Relaxed structures from a DFT study of the reaction CH3Cl(g) → CH3* + Cl* (dissociative adsorption; CH3 goes to the C atom and Cl to the Si atom) at two bonded surface atoms (bare Si and bare C) on otherwise H-covered 4H-SiC(11-20)

They can include metastable forms, forms that only their symmetry keeps from distorting, and reference structures, such as a clean host or a free molecule. Many lattices were held, and may come from another functional. Learned potentials proposed many of the starting structures, and made any amorphous part.

A slab (41 C, 1 Cl, 33 H and 40 Si atoms), relaxed in r2SCAN+rVV10 with the first 32 atoms held:
115
Lattice="10.6518 0 0 0 10.0684 0 0 0 25" pbc="T T F"
H 0.185 2.021 6
H 5.511 2.021 6
H 3.736 4.538 6
H 9.062 4.538 6
H 1.59 7.055 6
H 6.916 7.055 6
H 3.365 9.572 6
H 8.691 9.572 6
H 3.172 2.25 6.335
H 8.498 2.25 6.335
H 1.397 4.767 6.335
H 6.723 4.767 6.335
H 3.929 7.284 6.335
H 9.255 7.284 6.335
H 0.379 9.801 6.335
H 5.704 9.801 6.335
Si 2.663 0 7.217
Si 7.989 0 7.217
C 2.663 1.89 7.217
C 7.989 1.89 7.217
Si 0.888 2.517 7.217
Si 6.213 2.517 7.217
C 0.888 4.407 7.217
C 6.213 4.407 7.217
Si 4.438 5.034 7.217
Si 9.764 5.034 7.217
C 4.438 6.924 7.217
C 9.764 6.924 7.217
Si 0.888 7.551 7.217
Si 6.213 7.551 7.217
C 0.888 9.441 7.217
C 6.213 9.441 7.217
Si 5.318 0.005 8.738
Si 10.641 0.005 8.737
C 5.324 1.895 8.742
C 10.65 1.896 8.744
Si 3.555 2.518 8.738
Si 8.879 2.523 8.739
C 3.551 4.4 8.748
C 8.881 4.403 8.744
Si 1.781 5.039 8.74
Si 7.111 5.038 8.737
C 1.776 6.93 8.744
C 7.103 6.93 8.743
Si 3.546 7.556 8.736
Si 8.871 7.557 8.738
C 3.546 9.437 8.745
C 8.872 9.437 8.745
Si 2.655 0.005 10.274
Si 7.982 0.005 10.277
C 2.662 1.897 10.273
C 7.989 1.897 10.273
Si 0.888 2.521 10.278
Si 6.216 2.525 10.278
C 0.889 4.408 10.275
C 6.228 4.412 10.266
Si 4.457 5.036 10.265
Si 9.763 5.038 10.279
C 4.438 6.929 10.271
C 9.762 6.931 10.275
Si 0.881 7.557 10.275
Si 6.216 7.555 10.28
C 0.881 9.442 10.273
C 6.209 9.441 10.272
Si 5.32 0.009 11.806
Si 10.64 0.005 11.807
C 5.325 1.888 11.811
C 10.648 1.894 11.814
Si 3.562 2.508 11.807
Si 8.877 2.528 11.808
C 3.529 4.397 11.832
C 8.879 4.405 11.815
Si 1.767 5.045 11.812
C 1.776 6.93 11.814
C 7.106 6.931 11.816
Si 3.54 7.567 11.794
Si 8.87 7.559 11.809
C 3.548 9.44 11.811
C 8.872 9.442 11.817
Si 7.103 5.033 11.852
Si 4.62 5.093 13.145
Si 2.65 0.009 13.33
Si 7.975 0.03 13.334
C 2.641 1.879 13.311
C 7.967 1.897 13.313
Si 0.891 2.525 13.332
Si 6.228 2.586 13.329
C 0.856 4.389 13.312
C 6.214 4.401 13.314
Si 9.752 5.045 13.345
C 4.467 6.921 13.295
C 9.778 6.919 13.32
Si 0.875 7.56 13.333
Si 6.23 7.567 13.343
C 0.907 9.42 13.31
C 6.233 9.428 13.31
H 3.164 2.229 14.209
H 8.479 2.272 14.21
H 1.351 4.753 14.224
H 3.938 7.226 14.206
H 9.268 7.295 14.217
H 0.393 9.77 14.217
H 5.718 9.782 14.215
H 0.211 2.059 14.579
H 5.535 2.082 14.563
H 9.094 4.576 14.594
H 1.57 7.091 14.572
H 6.893 7.126 14.603
H 3.337 9.615 14.573
H 8.658 9.632 14.578
Cl 3.669 4.543 15.443
H 5.996 4.715 15.615
C 5.205 4.713 16.375
H 5.142 5.65 16.921
H 5.259 3.852 17.035

A slab (41 C, 1 Cl, 33 H and 40 Si atoms), relaxed in r2SCAN+rVV10 with the first 32 atoms held:
115
Lattice="10.6518 0 0 0 10.0684 0 0 0 25" pbc="T T F"
H 0.185 2.021 6
H 5.511 2.021 6
H 3.736 4.538 6
H 9.062 4.538 6
H 1.59 7.055 6
H 6.916 7.055 6
H 3.365 9.572 6
H 8.691 9.572 6
H 3.172 2.25 6.335
H 8.498 2.25 6.335
H 1.397 4.767 6.335
H 6.723 4.767 6.335
H 3.929 7.284 6.335
H 9.255 7.284 6.335
H 0.379 9.801 6.335
H 5.704 9.801 6.335
Si 2.663 0 7.217
Si 7.989 0 7.217
C 2.663 1.89 7.217
C 7.989 1.89 7.217
Si 0.888 2.517 7.217
Si 6.213 2.517 7.217
C 0.888 4.407 7.217
C 6.213 4.407 7.217
Si 4.438 5.034 7.217
Si 9.764 5.034 7.217
C 4.438 6.924 7.217
C 9.764 6.924 7.217
Si 0.888 7.551 7.217
Si 6.213 7.551 7.217
C 0.888 9.441 7.217
C 6.213 9.441 7.217
Si 5.318 0.005 8.738
Si 10.642 0.005 8.737
C 5.324 1.896 8.742
C 10.65 1.896 8.744
Si 3.555 2.518 8.738
Si 8.88 2.523 8.738
C 3.551 4.4 8.748
C 8.882 4.404 8.744
Si 1.781 5.039 8.74
Si 7.112 5.038 8.737
C 1.776 6.93 8.744
C 7.103 6.93 8.742
Si 3.546 7.557 8.735
Si 8.872 7.557 8.738
C 3.547 9.437 8.745
C 8.872 9.438 8.745
Si 2.655 0.005 10.274
Si 7.983 0.006 10.277
C 2.662 1.897 10.273
C 7.989 1.898 10.273
Si 0.889 2.521 10.278
Si 6.216 2.526 10.277
C 0.889 4.409 10.275
C 6.229 4.412 10.267
Si 4.458 5.036 10.265
Si 9.764 5.039 10.279
C 4.439 6.929 10.271
C 9.763 6.932 10.274
Si 0.881 7.557 10.274
Si 6.216 7.556 10.279
C 0.882 9.443 10.273
C 6.209 9.441 10.272
Si 5.321 0.009 11.806
Si 10.641 0.005 11.807
C 5.325 1.888 11.811
C 10.648 1.894 11.814
Si 3.562 2.508 11.808
Si 8.878 2.529 11.808
C 3.529 4.397 11.833
C 8.88 4.406 11.815
Si 1.769 5.044 11.811
C 1.777 6.93 11.813
C 7.106 6.932 11.815
Si 3.541 7.568 11.793
Si 8.871 7.56 11.809
C 3.548 9.441 11.811
C 8.873 9.442 11.816
Si 7.105 5.035 11.851
Si 4.62 5.094 13.146
Si 2.652 0.009 13.332
Si 7.976 0.03 13.334
C 2.641 1.879 13.312
C 7.967 1.896 13.311
Si 0.891 2.525 13.333
Si 6.228 2.587 13.325
C 0.856 4.389 13.311
C 6.215 4.402 13.313
Si 9.753 5.045 13.346
C 4.469 6.922 13.293
C 9.78 6.92 13.319
Si 0.877 7.56 13.331
Si 6.232 7.567 13.342
C 0.908 9.42 13.309
C 6.235 9.428 13.309
H 3.163 2.231 14.21
H 8.477 2.271 14.208
H 1.353 4.753 14.223
H 3.942 7.225 14.206
H 9.272 7.296 14.217
H 0.394 9.768 14.218
H 5.72 9.78 14.215
H 0.209 2.059 14.578
H 5.537 2.085 14.559
H 9.093 4.577 14.595
H 1.572 7.091 14.57
H 6.897 7.118 14.598
H 3.34 9.61 14.572
H 8.661 9.634 14.577
Cl 3.681 4.546 15.453
H 6.013 4.634 15.591
C 5.235 4.622 16.365
H 5.272 3.729 16.984
H 5.211 5.534 16.953

A slab (41 C, 1 Cl, 33 H and 40 Si atoms), relaxed in r2SCAN+rVV10 with the first 32 atoms held:
115
Lattice="10.6518 0 0 0 10.0684 0 0 0 25" pbc="T T F"
H 0.185 2.021 6
H 5.511 2.021 6
H 3.736 4.538 6
H 9.062 4.538 6
H 1.59 7.055 6
H 6.916 7.055 6
H 3.365 9.572 6
H 8.691 9.572 6
H 3.172 2.25 6.335
H 8.498 2.25 6.335
H 1.397 4.767 6.335
H 6.723 4.767 6.335
H 3.929 7.284 6.335
H 9.255 7.284 6.335
H 0.379 9.801 6.335
H 5.704 9.801 6.335
Si 2.663 0 7.217
Si 7.989 0 7.217
C 2.663 1.89 7.217
C 7.989 1.89 7.217
Si 0.888 2.517 7.217
Si 6.213 2.517 7.217
C 0.888 4.407 7.217
C 6.213 4.407 7.217
Si 4.438 5.034 7.217
Si 9.764 5.034 7.217
C 4.438 6.924 7.217
C 9.764 6.924 7.217
Si 0.888 7.551 7.217
Si 6.213 7.551 7.217
C 0.888 9.441 7.217
C 6.213 9.441 7.217
Si 5.318 0.005 8.738
Si 10.641 0.005 8.737
C 5.324 1.895 8.742
C 10.65 1.896 8.743
Si 3.556 2.518 8.738
Si 8.879 2.522 8.739
C 3.551 4.4 8.748
C 8.882 4.403 8.744
Si 1.781 5.039 8.74
Si 7.111 5.038 8.737
C 1.776 6.929 8.743
C 7.103 6.929 8.742
Si 3.546 7.556 8.736
Si 8.871 7.556 8.738
C 3.546 9.436 8.745
C 8.872 9.437 8.745
Si 2.655 0.004 10.274
Si 7.982 0.005 10.277
C 2.662 1.896 10.273
C 7.989 1.896 10.273
Si 0.889 2.52 10.277
Si 6.216 2.525 10.278
C 0.889 4.408 10.274
C 6.23 4.411 10.266
Si 4.458 5.035 10.266
Si 9.763 5.038 10.279
C 4.439 6.928 10.271
C 9.763 6.93 10.274
Si 0.881 7.556 10.274
Si 6.216 7.554 10.279
C 0.882 9.441 10.272
C 6.209 9.44 10.271
Si 5.32 0.007 11.805
Si 10.64 0.004 11.806
C 5.324 1.886 11.81
C 10.648 1.893 11.814
Si 3.562 2.507 11.807
Si 8.878 2.527 11.808
C 3.529 4.395 11.835
C 8.881 4.404 11.815
Si 1.769 5.042 11.811
C 1.777 6.928 11.813
C 7.107 6.93 11.816
Si 3.541 7.566 11.794
Si 8.871 7.558 11.809
C 3.548 9.439 11.811
C 8.872 9.441 11.816
Si 7.105 5.031 11.851
Si 4.623 5.091 13.147
Si 2.651 0.008 13.331
Si 7.975 0.028 13.333
C 2.641 1.878 13.311
C 7.967 1.895 13.312
Si 0.891 2.523 13.332
Si 6.227 2.584 13.325
C 0.857 4.388 13.312
C 6.217 4.399 13.313
Si 9.753 5.044 13.346
C 4.468 6.92 13.294
C 9.779 6.918 13.319
Si 0.876 7.559 13.331
Si 6.231 7.566 13.343
C 0.907 9.419 13.309
C 6.234 9.426 13.308
H 3.162 2.232 14.209
H 8.475 2.271 14.21
H 1.358 4.748 14.222
H 3.94 7.222 14.206
H 9.269 7.295 14.216
H 0.392 9.768 14.216
H 5.718 9.78 14.213
H 0.209 2.056 14.577
H 5.534 2.078 14.56
H 9.093 4.576 14.595
H 1.573 7.091 14.571
H 6.893 7.123 14.602
H 3.337 9.608 14.573
H 8.659 9.63 14.577
Cl 3.713 4.536 15.472
H 6.048 4.618 15.585
C 5.278 4.606 16.367
H 5.32 3.713 16.984
H 5.264 5.518 16.958

A slab (41 C, 1 Cl, 33 H and 40 Si atoms), relaxed in r2SCAN+rVV10 with the first 32 atoms held:
115
Lattice="10.6518 0 0 0 10.0684 0 0 0 25" pbc="T T F"
H 0.185 2.021 6
H 5.511 2.021 6
H 3.736 4.538 6
H 9.062 4.538 6
H 1.59 7.055 6
H 6.916 7.055 6
H 3.365 9.572 6
H 8.691 9.572 6
H 3.172 2.25 6.335
H 8.498 2.25 6.335
H 1.397 4.767 6.335
H 6.723 4.767 6.335
H 3.929 7.284 6.335
H 9.255 7.284 6.335
H 0.379 9.801 6.335
H 5.704 9.801 6.335
Si 2.663 0 7.217
Si 7.989 0 7.217
C 2.663 1.89 7.217
C 7.989 1.89 7.217
Si 0.888 2.517 7.217
Si 6.213 2.517 7.217
C 0.888 4.407 7.217
C 6.213 4.407 7.217
Si 4.438 5.034 7.217
Si 9.764 5.034 7.217
C 4.438 6.924 7.217
C 9.764 6.924 7.217
Si 0.888 7.551 7.217
Si 6.213 7.551 7.217
C 0.888 9.441 7.217
C 6.213 9.441 7.217
Si 5.316 0.004 8.735
Si 10.64 0.004 8.736
C 5.324 1.897 8.74
C 10.648 1.895 8.74
Si 3.554 2.522 8.737
Si 8.88 2.521 8.737
C 8.881 4.402 8.747
Si 1.784 5.039 8.735
Si 7.112 5.039 8.747
C 1.777 6.93 8.741
C 7.103 6.929 8.745
Si 3.546 7.556 8.736
Si 8.872 7.555 8.74
C 3.546 9.438 8.743
C 8.871 9.436 8.743
C 3.557 4.403 8.75
Si 2.652 0.005 10.272
Si 7.982 0.001 10.275
C 2.659 1.899 10.269
C 7.987 1.895 10.27
Si 0.886 2.52 10.273
Si 6.216 2.523 10.272
C 0.893 4.407 10.265
C 6.224 4.41 10.296
Si 4.453 5.039 10.282
Si 9.767 5.038 10.281
C 4.44 6.929 10.27
C 9.762 6.93 10.277
Si 0.884 7.555 10.275
Si 6.213 7.552 10.28
C 0.879 9.441 10.269
C 6.208 9.439 10.267
Si 5.308 0.014 11.788
Si 10.64 0.001 11.806
C 5.313 1.895 11.791
C 10.644 1.889 11.806
Si 3.551 2.519 11.805
Si 8.878 2.522 11.805
C 3.562 4.406 11.829
C 8.876 4.402 11.825
Si 1.794 5.041 11.792
C 1.782 6.928 11.806
C 7.103 6.928 11.829
Si 3.545 7.563 11.796
Si 8.873 7.553 11.817
C 3.544 9.439 11.802
C 8.871 9.436 11.814
Si 7.108 5.035 11.855
Si 2.651 0.005 13.327
Si 7.97 0.023 13.328
C 2.642 1.869 13.301
C 7.959 1.892 13.304
Si 0.9 2.526 13.319
Si 6.196 2.51 13.314
C 0.891 4.381 13.263
Si 9.818 5.028 13.325
Si 4.466 5.071 13.323
C 4.461 6.932 13.306
C 9.786 6.904 13.319
Si 0.885 7.552 13.334
Si 6.201 7.607 13.329
C 0.906 9.414 13.304
C 6.219 9.456 13.285
C 6.192 4.382 13.4
H 3.144 2.233 14.204
H 8.472 2.259 14.202
H 1.381 4.73 14.179
H 3.942 7.289 14.205
H 9.283 7.27 14.225
H 0.396 9.762 14.214
H 5.708 9.797 14.197
H 5.517 2.028 14.551
H 0.207 2.079 14.564
H 9.295 4.496 14.599
H 1.579 7.085 14.568
H 6.879 7.26 14.598
H 3.339 9.604 14.564
H 8.639 9.619 14.574
C 6.797 4.689 14.811
H 7.568 5.451 14.795
Cl 3.586 4.573 15.171
H 7.25 3.799 15.263
H 6.032 5.03 15.511

A slab (41 C, 1 Cl, 33 H and 40 Si atoms), relaxed in r2SCAN+rVV10 with the first 32 atoms held:
115
Lattice="10.6518 0 0 0 10.0684 0 0 0 25" pbc="T T F"
H 0.185 2.021 6
H 5.511 2.021 6
H 3.736 4.538 6
H 9.062 4.538 6
H 1.59 7.055 6
H 6.916 7.055 6
H 3.365 9.572 6
H 8.691 9.572 6
H 3.172 2.25 6.335
H 8.498 2.25 6.335
H 1.397 4.767 6.335
H 6.723 4.767 6.335
H 3.929 7.284 6.335
H 9.255 7.284 6.335
H 0.379 9.801 6.335
H 5.704 9.801 6.335
Si 2.663 0 7.217
Si 7.989 0 7.217
C 2.663 1.89 7.217
C 7.989 1.89 7.217
Si 0.888 2.517 7.217
Si 6.213 2.517 7.217
C 0.888 4.407 7.217
C 6.213 4.407 7.217
Si 4.438 5.034 7.217
Si 9.764 5.034 7.217
C 4.438 6.924 7.217
C 9.764 6.924 7.217
Si 0.888 7.551 7.217
Si 6.213 7.551 7.217
C 0.888 9.441 7.217
C 6.213 9.441 7.217
Si 5.316 0.004 8.734
Si 10.641 0.004 8.735
C 5.323 1.897 8.739
C 10.648 1.894 8.74
Si 3.553 2.522 8.736
Si 8.88 2.521 8.736
C 3.557 4.403 8.749
C 8.881 4.402 8.747
Si 1.784 5.039 8.734
Si 7.112 5.039 8.746
C 1.777 6.929 8.741
C 7.103 6.929 8.745
Si 3.546 7.557 8.735
Si 8.873 7.556 8.739
C 3.546 9.437 8.743
C 8.871 9.436 8.744
Si 2.651 0.004 10.271
Si 7.982 0.001 10.275
C 2.659 1.898 10.268
C 7.987 1.894 10.268
Si 0.886 2.519 10.272
Si 6.217 2.522 10.27
C 0.893 4.407 10.264
C 6.223 4.409 10.294
Si 4.452 5.04 10.279
Si 9.767 5.038 10.28
C 4.44 6.929 10.269
C 9.762 6.929 10.276
Si 0.884 7.556 10.274
Si 6.213 7.553 10.279
C 0.879 9.441 10.269
C 6.208 9.44 10.267
Si 5.308 0.013 11.789
Si 10.639 0 11.806
C 5.312 1.895 11.788
C 10.643 1.888 11.806
Si 3.55 2.517 11.803
Si 8.877 2.522 11.803
C 3.562 4.404 11.825
C 8.875 4.402 11.821
Si 1.794 5.042 11.79
C 1.782 6.928 11.806
C 7.103 6.928 11.827
Si 3.545 7.563 11.796
Si 8.873 7.552 11.816
C 3.544 9.438 11.802
C 8.87 9.436 11.814
Si 7.107 5.035 11.852
Si 2.65 0.004 13.326
Si 7.97 0.024 13.327
C 2.642 1.868 13.299
C 7.958 1.893 13.303
Si 0.9 2.525 13.318
Si 6.195 2.51 13.311
C 0.891 4.38 13.26
Si 9.817 5.025 13.322
Si 4.465 5.069 13.317
C 4.461 6.929 13.304
C 9.785 6.901 13.319
Si 0.884 7.551 13.334
Si 6.201 7.605 13.328
C 0.905 9.412 13.305
C 6.219 9.455 13.285
C 6.19 4.382 13.395
H 3.143 2.232 14.203
H 8.47 2.261 14.201
H 1.381 4.728 14.175
H 3.942 7.283 14.204
H 9.281 7.266 14.224
H 0.396 9.761 14.216
H 5.706 9.794 14.198
H 5.512 2.03 14.546
H 0.209 2.079 14.563
H 9.294 4.485 14.592
H 1.577 7.083 14.567
H 6.882 7.254 14.594
H 3.34 9.606 14.562
H 8.64 9.622 14.574
C 6.787 4.698 14.807
H 7.591 5.423 14.784
Cl 3.587 4.565 15.165
H 7.19 3.799 15.289
H 6.029 5.091 15.486

A slab (41 C, 1 Cl, 33 H and 40 Si atoms), relaxed in r2SCAN+rVV10 with the first 32 atoms held:
115
Lattice="10.6518 0 0 0 10.0684 0 0 0 25" pbc="T T F"
H 0.185 2.021 6
H 5.511 2.021 6
H 3.736 4.538 6
H 9.062 4.538 6
H 1.59 7.055 6
H 6.916 7.055 6
H 3.365 9.572 6
H 8.691 9.572 6
H 3.172 2.25 6.335
H 8.498 2.25 6.335
H 1.397 4.767 6.335
H 6.723 4.767 6.335
H 3.929 7.284 6.335
H 9.255 7.284 6.335
H 0.379 9.801 6.335
H 5.704 9.801 6.335
Si 2.663 0 7.217
Si 7.989 0 7.217
C 2.663 1.89 7.217
C 7.989 1.89 7.217
Si 0.888 2.517 7.217
Si 6.213 2.517 7.217
C 0.888 4.407 7.217
C 6.213 4.407 7.217
Si 4.438 5.034 7.217
Si 9.764 5.034 7.217
C 4.438 6.924 7.217
C 9.764 6.924 7.217
Si 0.888 7.551 7.217
Si 6.213 7.551 7.217
C 0.888 9.441 7.217
C 6.213 9.441 7.217
Si 5.318 0.005 8.738
Si 10.641 0.005 8.737
C 5.325 1.896 8.742
C 10.65 1.896 8.743
Si 3.556 2.518 8.738
Si 8.879 2.523 8.739
C 3.551 4.4 8.748
C 8.882 4.403 8.743
Si 1.781 5.039 8.74
Si 7.111 5.038 8.738
C 1.776 6.93 8.743
C 7.102 6.93 8.743
Si 3.546 7.556 8.736
Si 8.871 7.556 8.738
C 3.546 9.436 8.744
C 8.872 9.437 8.745
Si 2.655 0.004 10.274
Si 7.982 0.006 10.277
C 2.663 1.897 10.274
C 7.989 1.897 10.273
Si 0.889 2.521 10.278
Si 6.216 2.526 10.279
C 0.888 4.409 10.275
C 6.229 4.413 10.268
Si 4.458 5.035 10.266
Si 9.763 5.038 10.28
C 4.438 6.928 10.271
C 9.762 6.931 10.274
Si 0.88 7.556 10.275
Si 6.216 7.555 10.28
C 0.882 9.442 10.272
C 6.209 9.44 10.271
Si 5.32 0.008 11.805
Si 10.64 0.005 11.806
C 5.325 1.887 11.812
C 10.648 1.893 11.813
Si 3.563 2.508 11.808
Si 8.878 2.528 11.809
C 3.529 4.397 11.835
C 8.88 4.405 11.816
Si 1.768 5.043 11.812
C 1.776 6.929 11.813
C 7.105 6.931 11.818
Si 3.54 7.566 11.794
Si 8.869 7.559 11.809
C 3.548 9.439 11.811
C 8.872 9.442 11.816
Si 7.104 5.033 11.854
Si 4.62 5.093 13.149
Si 2.651 0.008 13.33
Si 7.976 0.029 13.334
C 2.642 1.879 13.311
C 7.967 1.895 13.313
Si 0.892 2.524 13.332
Si 6.228 2.585 13.328
C 0.856 4.388 13.312
C 6.215 4.401 13.318
Si 9.752 5.044 13.347
C 4.466 6.922 13.296
C 9.778 6.919 13.319
Si 0.875 7.56 13.331
Si 6.229 7.568 13.346
C 0.907 9.42 13.308
C 6.234 9.428 13.308
H 3.164 2.23 14.209
H 8.477 2.271 14.21
H 1.352 4.752 14.225
H 3.938 7.226 14.208
H 9.266 7.295 14.215
H 0.391 9.77 14.215
H 5.72 9.785 14.213
H 0.21 2.057 14.578
H 5.536 2.079 14.562
H 9.095 4.577 14.598
H 1.572 7.093 14.571
H 6.89 7.126 14.607
H 3.337 9.608 14.572
H 8.659 9.628 14.577
Cl 3.673 4.537 15.454
H 6.006 4.639 15.625
C 5.214 4.667 16.383
H 5.182 5.611 16.92
H 5.24 3.811 17.053

A slab (41 C, 1 Cl, 33 H and 40 Si atoms), relaxed in r2SCAN+rVV10 with the first 32 atoms held:
115
Lattice="10.6518 0 0 0 10.0684 0 0 0 25" pbc="T T F"
H 0.185 2.021 6
H 5.511 2.021 6
H 3.736 4.538 6
H 9.062 4.538 6
H 1.59 7.055 6
H 6.916 7.055 6
H 3.365 9.572 6
H 8.691 9.572 6
H 3.172 2.25 6.335
H 8.498 2.25 6.335
H 1.397 4.767 6.335
H 6.723 4.767 6.335
H 3.929 7.284 6.335
H 9.255 7.284 6.335
H 0.379 9.801 6.335
H 5.704 9.801 6.335
Si 2.663 0 7.217
Si 7.989 0 7.217
C 2.663 1.89 7.217
C 7.989 1.89 7.217
Si 0.888 2.517 7.217
Si 6.213 2.517 7.217
C 0.888 4.407 7.217
C 6.213 4.407 7.217
Si 4.438 5.034 7.217
Si 9.764 5.034 7.217
C 4.438 6.924 7.217
C 9.764 6.924 7.217
Si 0.888 7.551 7.217
Si 6.213 7.551 7.217
C 0.888 9.441 7.217
C 6.213 9.441 7.217
Si 5.318 0.005 8.739
Si 10.641 0.005 8.737
C 5.325 1.895 8.742
C 10.65 1.896 8.743
Si 3.556 2.517 8.739
Si 8.879 2.522 8.739
C 3.551 4.4 8.748
C 8.881 4.403 8.744
Si 1.78 5.039 8.738
Si 7.111 5.037 8.739
C 1.776 6.93 8.744
C 7.102 6.929 8.743
Si 3.546 7.557 8.736
Si 8.87 7.556 8.738
C 3.546 9.437 8.745
C 8.872 9.437 8.745
Si 2.655 0.005 10.275
Si 7.982 0.005 10.278
C 2.662 1.897 10.274
C 7.99 1.897 10.274
Si 0.889 2.521 10.276
Si 6.216 2.525 10.28
C 0.887 4.409 10.27
C 6.23 4.412 10.27
Si 4.46 5.037 10.264
Si 9.761 5.038 10.28
C 4.438 6.929 10.273
C 9.761 6.931 10.275
Si 0.879 7.557 10.274
Si 6.216 7.554 10.282
C 0.881 9.442 10.272
C 6.209 9.439 10.271
Si 5.321 0.008 11.806
Si 10.639 0.005 11.807
C 5.325 1.886 11.809
C 10.649 1.893 11.814
Si 3.565 2.508 11.807
Si 8.877 2.527 11.812
C 3.526 4.396 11.832
C 8.88 4.404 11.819
Si 1.766 5.044 11.803
C 1.774 6.93 11.812
C 7.104 6.93 11.82
Si 3.537 7.569 11.796
Si 8.868 7.558 11.81
C 3.546 9.442 11.813
C 8.873 9.441 11.816
Si 7.103 5.032 11.861
Si 4.629 5.1 13.128
Si 2.654 0.013 13.336
Si 7.974 0.027 13.335
C 2.646 1.886 13.316
C 7.967 1.893 13.312
Si 0.895 2.529 13.327
Si 6.224 2.576 13.335
C 0.86 4.392 13.302
C 6.206 4.392 13.322
Si 9.756 5.045 13.349
C 4.462 6.92 13.297
C 9.779 6.92 13.321
Si 0.874 7.562 13.328
C 0.909 9.423 13.31
C 6.232 9.426 13.308
Si 6.23 7.564 13.353
H 3.175 2.252 14.207
H 8.47 2.27 14.213
H 1.39 4.758 14.19
H 3.944 7.212 14.218
H 9.265 7.295 14.216
H 0.389 9.77 14.215
H 5.721 9.784 14.214
H 5.534 2.046 14.551
H 0.218 2.07 14.581
H 9.106 4.576 14.603
H 1.572 7.094 14.57
H 6.893 7.122 14.609
H 3.338 9.611 14.577
H 8.66 9.625 14.576
Cl 4.011 4.483 15.691
H 1.853 3.625 16.211
H 1.91 5.422 16.294
C 2.421 4.493 16.54
H 2.644 4.436 17.602
